Simulation summary

crystal, system, method, final length of the C-N bond formed in the reaction [Å], final length of the Br-Al bond formed in the reaction [Å]
clean AlN(11-20), "reaction CBr4(g) → CBr3* + Br* (dissociative adsorption; CBr3 goes to the N atom and Br to the Al atom) at two bonded surface atoms (bare Al and bare N), 1.07 nm² cell", r2SCAN+rVV10, 1.31, 2.29